Calculated properties

compound & symmetry & method & lowest crystal-field (d-d) exciton energy calculated with the BSE [eV] \\
\hline
Al2VO4 & Imma, #74 & the spin-polarised Bethe-Salpeter equation (on G0W0's levels from HSE06) & 1.57 \\
trigonal iron thiogallate & - & the spin-polarised Bethe-Salpeter equation (on G0W0's levels from HSE06) & 0.56 \\